{"compound": "CrRh", "space_group": "Pmma", "method": "hybrid DFT (HSE06)", "density of states within about 0.2 eV of the Fermi level [states/eV per atom]": 0.832, "mean Fermi velocity [10⁵ m/s]": 4.348}
{"compound": "tetragonal ZnSnBi2", "space_group": "I-42d", "method": "DFT-PBEsol", "density of states within about 0.2 eV of the Fermi level [states/eV per atom]": 0.105}
{"compound": "hexagonal ordered Mo0.5W0.5C", "space_group": "P6_3/mmc", "method": "DFT (LDA)", "density of states within about 0.2 eV of the Fermi level [states/eV per atom]": 0.272}
{"compound": "orthorhombic Ag3Sb", "space_group": "Pmmn", "system": "under biaxial strain of +2.25% in the (010) plane, other dimensions fixed", "method": "DFT-PBEsol", "density of states within about 0.2 eV of the Fermi level [states/eV per atom]": 0.237, "energy relative to the unstrained cell [meV/atom]": 11.68, "mean in-plane stress, positive in tension [GPa]": 4.176}